Calculated properties

formula & case & theory & remark & lg(k/s⁻¹) at 200 °C & lg(k/s⁻¹) at 300 °C & lg(k/s⁻¹) at 400 °C \\
\hline
outward hopping of O atoms at the Ti₅Si₃(0001) surface with Si/Ti termination & 4.2 at./nm² of adsorbed O (2 per simulation cell), weakest-bound atom migrating from the deeper (2.15–4.3 Å) to the shallower (≤ 2.15 Å) subsurface region, most stable site in each, others as surface spectators & r2SCAN+rVV10 + harmonic transition-state theory on rescaled rev-vdW-DF2 geometries and vibrations & not checked against measurements; the slab may have a lower magnetic state; run without spin, though it may be magnetic & -21.1 & -15.1 & -11.0 \\